Calculated properties

1. tetragonal La2Ir2Pt2P3 (#119): HSE06 hybrid DFT density of states within about 0.4 eV of the Fermi level 0.242 states/eV per atom
2. hexagonal V3Ag2SbS6 (#189), neutral antimony on the silver site (Sb_{Ag}), 36-atom supercell, elemental reference states: HSE06 hybrid DFT (remark: doubtful: it includes the strain energy of another functional's geometry) formation energy -0.61 eV
3. tetragonal Sr4AuGa (#123), (110) face, 10.9 Å thick: r2SCAN meta-GGA work function 2.62 eV
4. cubic Y4AsSe3 (#221), chlorine substituting for selenium (Cl_{Se}), 1-in-12 replacement: DFT (PBEsol) substitution energy 1.16 eV
5. tetragonal BaPt4Si4 (#87), (100) face, 12.7 Å thick: DFT (PBEsol) (remark: doubtful) density of states within about 0.2 eV of the Fermi level 0.368 states/eV per atom
6. SrPdSi3 (I4mm): PET-OMAD-S (machine-learned potential) volume 18.2 Å³/atom
7. Ca3LaPd4 (P4/mmm), Mg substituting for Ca (next to 6 Ca and 8 Pd), 1 in 12: r2SCAN meta-GGA substitution energy 0.35 eV
8. rhombohedral ZnIn2MnO6 (#146), lead substituting for indium (Pb_{In}) (site 1 of 2), 1-in-8 replacement: DFT-LDA net spin moment of the cell 11 μB, largest spin moment on one atom 2.890 μB